Simulation summary

Crystal; Space group; Case; Theory; Remark; ΔEf [eV]
Ba1 In2 Pd1 Pt1; P4/nmm, no. 129; neutral native Ba interstitial, 30-atom cell, from the pure elements; HSE; doubtful: it includes the strain energy of another functional's geometry; 2.28
Cu1 In4 Ir1; Fmmm, no. 69; neutral Ir vacancy, 24-atom cell, from the pure elements; MACE-MPA-0 (machine-learned potential); -; 1.00
Ag1 Al1 Pd1 Pt1; P4mm, no. 99; neutral Pt antisite on the Al site, 32-atom cell, from the pure elements; PET-OMAD-S (machine-learned potential); -; 2.16
Cd1 Na2 Se4 Si1; I-42m, no. 121; neutral Cu in an interstitial position, 32-atom cell, from the pure elements; r2SCAN+D4; -; 2.29